DFT results

Q: What does PBE+D3(BJ) give for a Sn-for-In substitution (next to 4 As) in orthorhombic In₂AlAs₂Sb (space group Imm2, No. 44) (1 in 10)?
A: The calculated gap between filled and empty levels is 0.000 eV.

Q: What does PBEsol give for a Bi-for-Sb substitution in trigonal CaMn₂Sb₂ (space group P-3m1, No. 164) (1 in 12)?
A: The calculated gap between filled and empty levels is 0.154 eV.

Q: What does r2SCAN+rVV10 give for a Br-for-S substitution (site 2 of 3) in wurtzite-stannite Cu₂CdGeS₄ (12.5% Br)?
A: The calculated gap between filled and empty levels is 0.000 eV.

Q: What does PBE give for Al substituting for Si (next to 1 Si and 3 Sn) in Si2GeSn (space group P3m1) (1 in 18)?
A: The calculated gap between filled and empty levels is 0.000 eV.